Computed values

Ca₂Mg₂Cu(112̄0) surface (R3̄m), 7.8 Å film; HSE06 hybrid DFT; calculated band gap 0.00 eV
CaZn₂AlSi, (100) thin film, about 12 Å thick ({100} on the underlying tetragonal axes); DFT (PBEsol); calculated band gap 0.00 eV